Simulation summary

formula; case; method; remark; result
clean W(110) surface; "surface W atom (bonded to H and 10 W, and to Si of the adsorbate; level with the adsorbate-free surface's top heavy atom; one of 3 alike) beside intact adsorbed SiH4, coverage 0.88 per nm²"; RPBE ΔSCF on r2SCAN+rVV10 geometries; "its lab check passed, but had no case like this; partly dissociated, with a bond stretched by over 18%; at best metastable, as a reacted form is lower"; "BE(W 4f7/2) relative to the Fermi edge with single-line experimental calibration 31.11 eV; W 4f7/2 chemical shift referenced to the substrate's own W 4f7/2 line -0.29 eV"
HfO2(-111) (monoclinic, hydroxylated, 2.3 terminal OH nm⁻² + 2.3 bridging OH nm⁻²); W atom (bonded to 6 Cl, and to O of the surface) of intact adsorbed WCl6, coverage 0.76 per nm²; HSE06 ΔSCF on r2SCAN+rVV10 geometries; "its lab check passed, but had no case like this; its calibration, in a metal, may not carry over; at best metastable, as a reacted form is lower; a bond of the surface opens; less sure, as electrons probably drifted into a level that the hole pulls down; less sure for a transition metal in a compound"; W 4f7/2 binding energy (referenced to the vacuum level of the adsorbate-free surface, calibrated to one measured line) 41.44 eV